compound  case  method  remark  ΔE vs. H(ads) [eV]
interstitial hydrogen beneath the stepped Mo(321) surface  the most weakly bound atom of an adsorbed layer of 10.8 H atoms/nm² (6 per cell), with the others left on the surface, most stable site up to 2.15 Å deep  RPBE on rescaled rev-vdW-DF2 geometries  the same calculation in rev-vdW-DF2 missed its lab check on pure metals  1.04
subsurface interstitial H under the Ni-terminated δ-Ni2Si(100) surface  axes b < a < c, 1.9 H atoms/nm², most stable site 2.15 to 4.3 Å deep  BEEF-vdW on rescaled rev-vdW-DF2 geometries  the same calculation in rev-vdW-DF2 missed its lab check on pure metals  1.18